Simulation summary

Within PET-OMAD-S (machine-learned potential), MgCd3Hg2S6 in P3m1 is found to have an energy of formation of -0.62 eV/atom.

Within rVV10, TlSiS3 in P-31m is found to have a bulk modulus of 32 GPa.